Calculated properties

| Formula | Symmetry | Theory | Calculated direct band gap [eV] |
|---|---|---|---|
| Mo1 Te3 | P2_1/c | hybrid DFT (HSE06) | 0.48 |
| Y2NiTiO6 | P21/c | hybrid DFT (HSE06) | 4.43 |
| B2 Fe1 O6 Sr2 | C2/m | r2SCAN+U | 3.22 |
| Ba1 Cu2 Eu1 F2 Se2 | P4mm | hybrid DFT (HSE06) | 2.23 |